| compound | space group | system | theory | binding energy of the first direct exciton [eV] | index of refraction n at a wavelength of 589 nm accounting for electron-hole attraction | experiment |
|---|---|---|---|---|---|---|
| SiO2 | No. 20 | sheared by +2.4% between the [100] and [010] axes | HSE06+BSE | 1.292 | 1.542 | unstrained SiO2 (quartz, P3121): refractive index 1.54 (at 633 nm); unstrained SiO2 (α-quartz, P3121): exciton binding energy 0.6 eV (single crystal, approximate, absorption edge minus first exciton peak) |